With r²SCAN+rVV10, we obtain for LaCuSiTe4 (space group P2/c) a theoretical density of 5.63 g/cc, an E_hull (compound itself excluded from the hull) of 119 meV/atom, a cohesive energy of the solid of 3.96 eV atom⁻¹ and a D(E_F) of 0.44 per eV per atom. With r²SCAN+rVV10, we obtain for ZrNO4 (space group P-1) a theoretical density of 3.73 g/cc, an E_hull (compound itself excluded from the hull) of 67 meV/atom and a cohesive energy of the solid of 5.65 eV atom⁻¹. Calculations on Na4Li2ZrTi3Te9 (space group P3m1) with r²SCAN yield a theoretical density of 4.87 g/cc, an E_hull (compound itself excluded from the hull) of 60 meV/atom, a cohesive energy of the solid of 3.50 eV atom⁻¹ and a D(E_F) of 0.39 per eV per atom. With r²SCAN, we obtain for Y2Rh3Si5 (space group C2/c) a theoretical density of 6.40 g/cc, an E_hull (compound itself excluded from the hull) of -25 meV/atom, a cohesive energy of the solid of 5.82 eV atom⁻¹ and a D(E_F) of 0.38 per eV per atom.